vacancy-ordered double perovskite Cs2GeCl6 (Fm-3m): calculated and measured properties

Density
- calculated, PBE: 3.083 g/cm³
- calculated, HSE06: 3.17 g/cm³
- measured: 3.45 g/cm³ ((NH4)2PtCl6 type, single crystal)